crystal; space group; system; method; remark; result
HfZrTa2Si2; I4mm; (100) surface, 5.7 Å film; PET-OMat-S (machine-learned potential); -; surface energy σ 2.29 J/m²
In2Si2O7; C2/m; Se substituting for In, 1 in 6; vdW-DF2; doubtful: it includes the strain energy of another functional's geometry; substitution energy 5.00 eV
monoclinic Y₈FeGa₂; C2/m; (110)-oriented surface, t_film = 9.5 Å; r²SCAN; -; electronic density of states near the Fermi level (within about 0.2 eV) 1.109 states/eV per atom
orthorhombic Ca₃Pt₃Ni₂PdGe₆; F222; -; MACE-MPA-0 (machine-learned potential); -; "transverse sound velocity vt of the polycrystalline aggregate 1.773 km s⁻¹; ΘD (elastic) 225.4 K"